trigonal MnSnTeO$_6$ (#150) by HSE06 → E$_{form}$ -1.47 eV atom⁻¹